Simulation summary

Q: What does r²SCAN+rVV10 with PBEsol's Born charges and ε∞ give for rutile TiO2 ((110) film at -2% biaxial strain, space group Imma, the ideal rutile cell's axes a ≤ b, single domain at 0 K and fixed strain) (remark: this method missed its lab check; the field probably drives it into or near another form; undoped rutile TiO2 comes out much too soft)?
A: The effective dielectric constant perpendicular to the film plane over a ±1 MV/cm field range is 328, the P(1 MV/cm) − P(0) along the film normal is 28.95 μC/cm2 and the dielectric energy storage density under a field of 1 MV/cm perpendicular to the film is 18.54 J/cm³.